Computed values

reaction of Si(OH)3(OBF(OH)) with H2O in water to yield BF(OH)2 and Si(OH)4, undissociated molecules at 1 mol/L in pure water, no explicit solvent by r²SCAN-D4/SMD//B3LYP-D4 (remark: checked against only a few measurements) -> Gibbs energy of reaction at 25 °C -11.1 kJ/mol
reaction CH3COOH + Si(OH)(OSiH3)3 → Si(OH)(OSiH3)2(OC(O)(CH3)) + SiH3(OH) in aqueous solution, undissociated molecules at 1 mol/L in pure water, no explicit solvent by DLPNO-CCSD(T)/CBS//B3LYP-D4 plus ωB97M-V/SMD solvation (remark: checked against only a few measurements) -> Gibbs energy of reaction at 25 °C 27.7 kJ/mol
the aqueous reaction CH3COOH + SiF3(NHSiH3) → SiF3(OC(O)(CH3)) + SiH3(NH2), undissociated molecules at 1 mol/L in pure water, no explicit solvent by DLPNO-CCSD(T)/CBS//B3LYP-D4 plus ωB97M-V/SMD solvation (remark: checked against only a few measurements) -> Gibbs energy of reaction at 25 °C 7.6 kJ/mol
the aqueous reaction H2O2 + [Si(OH)3(SiH2BH3)]⁻ → H2O + [Si(OH)3(OSiH2BH3)]⁻, undissociated molecules at 1 mol/L in pure water, no explicit solvent by r²SCAN-D4/SMD//B3LYP-D4 (remark: checked against only a few measurements) -> Gibbs energy of reaction at 25 °C -536.4 kJ/mol